Crystal & System & Functional & Remark & ¹⁷O C_Q [MHz] \\
\hline
amorphous InGaZnO4 & O atom (bonded to 1 In and 2 Ga; 3.70 Å from the defect) at an O vacancy (charge +2; the missing O was bonded to 3 In and 1 Zn; nearest metals In at 2.2 Å, Zn at 2.3 Å, In at 2.4 Å, In at 2.6 Å and Ga at 3.1 Å) & LAK on r2SCAN geometries & such values missed their lab check; a learned potential made the glass & 5.47 \\